Calculated properties

We ran transition-state theory on rev-vdW-DF2//r2SCAN+rVV10 on the reaction Mo(CO)6 → MoC6O6(NH2)* (in which the surface's Si-N bond parts, with what it took from the surface in brackets) at a full inhibitor layer of CF3COOH (bound by CF3COOH + NH2* → C2O2F3* + NH3; 3.4 per nm²), less one molecule per cell, on amorphous Si₃N₄ with 4.3 NH₂ and 4.3 NH per 100 Å² of surface (1.16 nm² supercell, gas pressure 10 Pa) (remark: not checked against measurements; its edge-sharing tetrahedra may be unusually reactive; one patch of a glass that a learned potential made; the slab has a lower form; with estimated vibrations) and found that its log10 of the rate constant of the reaction from the adsorbed state in s⁻¹ (250 °C) is -8.8.
We ran DFT-r2SCAN on a Mn atom occupying a Si lattice site in 4H-SiC (most stable geometry for each charge state) (remark: not checked against measurements) and found that its relaxation volume (charge +1, Fermi level at the valence band top) is 1.1 Å³, its relaxation volume (charge +1, Fermi level at the conduction band bottom) is 1.5 Å³, its slope of the formation energy with tensile biaxial strain in the (001) plane (charge +1, Fermi level at the valence band top) is -64 meV/% and its slope of the formation energy with tensile strain under uniaxial stress along [100] (charge +1, Fermi level at the valence band top) is -25 meV/%.
When an O atom (bonded to 1 In, 2 Ga and 1 Zn; 2.79 Å from the defect) at an O vacancy holding two H (charge +2; as one H on metal and a hydroxyl; the missing O was bonded to 3 Ga; nearest metals Ga at 1.6 Å, Ga at 2.1 Å, Ga at 2.7 Å, Ga at 2.9 Å and In at 3.4 Å) in amorphous phase of InGaZnO₄ (3 K/ps quench) is calculated with DFT-r2SCAN (remark: not checked against measurements; a learned potential made the glass; includes a lasting rearrangement of the glass; without the cell's charged background, about 0.2 eV higher per unit of positive charge; with the core hole its sign may differ), the initial-state O 1s binding-energy shift (relative to its element's mean in the defect-free film) is 0.12 eV and the initial-state O 1s binding-energy shift (relative to the same atom without the defect) is 0.19 eV.
We ran LC-ωPBE-D3(BJ)/SMD//B3LYP-D4 on the Si-Si bond oxidation step in aqueous H₂O₂ for Si(OH)F-Si on a (100)-like edge of a ten-atom cage cluster cut from bulk Si and terminated with H (reactants plus 3 explicit H2O, etchant conc. 1 M, multistep oxidative route) (remark: this method missed its lab check) and found that its Gibbs energy of the reactant complex relative to the separated reactants (25 °C) is 23.7 kJ/mol, its Gibbs energy of the intermediate relative to the separated reactants (adduct, 25 °C) is 48.1 kJ/mol, its Gibbs energy of the second transition state relative to the separated reactants (Si-O forms, Si-Si breaks, O-O breaks and H transfer, 25 °C) is 87.8 kJ/mol and its Gibbs energy of the product complex relative to the separated reactants (25 °C) is -497.5 kJ/mol.
When an ordered monolayer of the thiol C12H10S (R-SH → RS* + ½ H2, R = biphenyl-4-yl) on unmodified silver (111) (areal density 3.47 nm⁻², 1-molecule supercell) is calculated with rev-vdW-DF2 (remark: without the metal adatoms that real thiolates bind), the mean number of bonds to the surface is 2 per molecule and the mean bond length from the molecule's S to the surface's Ag is 2.51 Å.
We ran CCSD(T)//ωB97X-D3(BJ) on the gas-phase electron-impact dissociative ionization e + BHCl₂ → BHCl⁺ + Cl + 2e (remark: not checked against measurements) and found that its thermochemical threshold energy at 0 K is 12.72 eV.
We ran G0W0@r2SCAN + r2SCAN+rVV10 relaxation energies on a Ru atom occupying a Cd lattice site in wurtzite CdS [P6₃mc, hexagonal] (remark: less sure for a partly filled d or f shell; not converged with the cell's size; not checked against measurements) and found that its transition level above valence band (+2/+1) is 1.00 eV.
When the gas-phase dissociation Zn(acac) → Zn + acac (acac: acetylacetonato) is calculated with PBE0-D3(BJ)//ωB97X-D3(BJ) (remark: not checked against measurements), the bond dissociation energy at 0 K is 1.71 eV.
When the reaction HfCl4 → HfCl3* + Cl* at a full inhibitor layer of 1,3-diisopropylimidazol-2-ylidene (bound by IiPr → C9H15N2* + ½ H2; 1.3 per nm²), less one molecule per cell, on bare W(110) slab (1.48 nm² periodic slab model) is calculated with rev-vdW-DF2//r2SCAN+rVV10 (remark: not checked against measurements; from a constrained structure, not a true saddle), the transition-state energy (relative to the separated reactants) is -2.45 eV, the activation barrier (from the adsorbed state) is 0.45 eV and the shift of the transition-state energy by the inhibitor (inhibited less uninhibited surface, each at its best site) is 0.17 eV.
When the hydroxylated monoclinic ZrO₂(1̄11) surface bearing 4.5 bridging OH/nm², after 4.5 OH/nm² were substituted by F (in-plane supercell area: 1.33 nm2) is calculated with r2SCAN+rVV10, the mean Bader charge (added F bonded to 2 Zr) is -0.77 e and the mean F-Zr bond length (added F bonded to 2 Zr) is 2.154 Å.
We ran optB88-vdW//r2SCAN+rVV10 on the reaction C5H14NSi* + H2 → SiMe3(NMe2) + H* at a full inhibitor layer of (dimethylamino)trimethylsilane (bound by SiMe3(NMe2) → SiC5H14N* + ½ H2; 1.9 per nm²) on bare Ru(0001) (1.57 nm² cell) (remark: r2SCAN+rVV10 missed its lab check on layers' densities and losses; a barrierless path may exist) and found that its transition-state energy (relative to the separated reactants) is 0.06 eV and its largest barrier from a minimum on the path itself is 0.90 eV.
We ran RPBE+D4 on Sn at the coincidence interface of Cu(111) with two sheets of graphene (one solute atom per 0.66 nm², matched at 12:13 surface cells, rotated by 16.1°, graphene strained by -1.5% and -1.5%) (remark: not checked against measurements; an idealized interface, with no sites tried inside the graphene) and found that its segregation energy from a substitutional site in bulk Cu (negative if bound) (most stable site) is -1.24 eV.
We ran r2SCAN+rVV10 on rescaled rev-vdW-DF2 geometries on the C_Rh substitutional defect 0.5 Å beneath the Si-terminated MnP-type RhSi(011) surface (lattice parameters b < a < c, C moves off the lattice site on relaxation) (remark: the same calculation in rev-vdW-DF2 missed its lab check on pure metals) and found that its substitution energy (C taken from gaseous CH4 minus 2 H2, Rh returned to solid Rh) is 5.09 eV.
We ran HISS + transition-state theory with r2SCAN prefactors on an O vacancy holding one H in amorphous Ga-Zn oxide (Ga:Zn = 2:1) (mean over sites) (remark: a learned potential made the glass; not checked against measurements) and found that its log10 of the lowest-barrier hop's rate per second (charge +1, H moves among the metals, at 100 °C) is -13.9, its log10 of the lowest-barrier hop's rate per second (charge +1, H moves among the metals, at 250 °C) is -6.1 and its log10 of the lowest-barrier hop's rate per second (charge +1, H moves among the metals, at 400 °C) is -1.8.
When the Ir(111) surface with adsorbed Ir(cyclo[CCHCHCHCH])(C₂H₄)₂ is calculated with r2SCAN+rVV10//rev-vdW-DF2 (remark: the same calculation in rev-vdW-DF2 missed its lab check), the formation energy (against Ir(s), CH4(g) and H2(g)) is 8.16 eV.
When the reaction PH3(g) → PH2* + H* (dissociative adsorption) at facing atoms of two dimer rows (bare Si and bare Si) on clean Si(001)-(2×1) surface (2.36 nm² simulation cell) is calculated with transition-state theory on r2SCAN+rVV10 (remark: this method missed its lab check on barriers; a state with two lone dangling bonds may have a lower, spin-polarized form), the log10 of the rate constant of crossing the barrier in s⁻¹ (from the adsorbed state, 400 °C) is 10.4, the log10 of the rate constant of crossing the barrier in s⁻¹ (from the adsorbed state, 600 °C) is 10.9, the log10 of the rate constant of crossing the barrier in s⁻¹ (from the adsorbed state, 800 °C) is 11.3 and the log10 of the rate constant of crossing the barrier in s⁻¹ (from the adsorbed state, 1000 °C) is 11.5.
We ran HSE06 on r2SCAN geometries on heavily indium-doped SiGe (F-43m, 1.5×10²¹ dopant atoms/cm³ on 6.25% of the silicon sites) (ordered alloy, periodically repeated neutral dopants, lattice constants fixed at the undoped r2SCAN values, no SOC) (remark: not checked against measurements) and found that its Fermi level below the valence band edge (undoped host with as many holes in jellium) is 0.450 eV.
When the reaction Mo(C6H6)2 → C12H11Mo* + H* (by C-H scission) on bare TiSi₂ (C54) (001) (1.57 nm² periodic slab model) is calculated with RPBE//r2SCAN+rVV10 (remark: r2SCAN+rVV10 missed its lab check on barriers; a structure isn't fully relaxed; the saddle may be that of another motion; the slab has a lower form), the transition-state energy (relative to the separated reactants) is 1.97 eV.
We ran rev-vdW-DF2//r2SCAN+rVV10 on the etch step (*O)3Si(NH2) + HF(g) → (*O)2SiF(NH2) + *OH (HF breaking the Si-O back bond) on SiO₂(101) surface in the α-cristobalite phase with a silanol number of 4.9 OH/nm² (single silanols) (lateral cell size: 1.63 nm²) (remark: not checked against measurements) and found that its adsorption energy before reaction (negative if bound) is -0.81 eV, its reaction energy (from the separated reactants to the product) is 0.34 eV and its reaction energy (from the separated reactants to the product, at the best site found) is -0.31 eV.
When gaseous ReH2⁻ (quintet, anion of: rhenium dihydride) is calculated with ωB97X-D3(BJ), the harmonic wavenumber (mode 1 of 4 in ascending order) is 342 cm-1, the harmonic wavenumber (mode 2 of 4 in ascending order) is 342 cm-1, the harmonic wavenumber (mode 3 of 4 in ascending order) is 1450 cm-1 and the harmonic wavenumber (mode 4 of 4 in ascending order) is 1760 cm-1.
We ran harmonic transition-state theory on optB88-vdW//rev-vdW-DF2 on the conversion of surface-bound Al(CH₃)₃F and MoOF₃ into surface-bound Al(CH₃)₂F and MoO(CH₃)F₃ on Mo(110) (remark: the same calculation in rev-vdW-DF2 missed its lab check on barriers; a pose with a barely broken bond is lower; only an estimate, as no saddle converged; further bonds break past the saddle) and found that its log10 of the backward rate constant in s⁻¹ (300 °C, per site at unit coverages) is 6.1.
We ran DFT (LDA) on wurtzite AlN with Zn on 16.7% of the cation sites and Ti on 16.7% of the cation sites ((0001) film at -3% biaxial strain, one quasi-random Al32Zn8Ti8N48 cell) (remark: the same calculation in r2SCAN+rVV10 missed its lab check) and found that its optical permittivity perpendicular to c is 5.77 and its optical permittivity along c is 6.12.
When the undissociated screw dislocation in ZnTe [F4̄3m, cubic] (b = 1/2⟨110⟩, line direction ⟨110⟩, lowest-energy core found, periodic dislocation dipole, core separation 21 Å) is calculated with DFT-r2SCAN (remark: not checked against measurements), the smallest bond angle (at the core) is 86 degrees, the largest bond angle (at the core) is 134 degrees, the lowest change in an atom's Voronoi volume from the bulk (at the core) is -2.1 % and the highest change in an atom's Voronoi volume from the bulk (at the core) is 12.8 %.
We ran rev-vdW-DF2 on Ga replacing one Ni atom in the topmost atomic layer of the Ni-terminated (100) surface of δ-Ni₂Si (b < a < c setting) and found that its height of Ga above the clean surface's top atoms is 0.47 Å, its displacement of Ga from the lattice site is 0.48 Å, its distance from Ga to the nearest Si is 2.58 Å, its distance from Ga to the nearest Ni is 2.63 Å, its Bader charge of Ga is 0.25 e and its largest displacement of a host atom is 0.30 Å.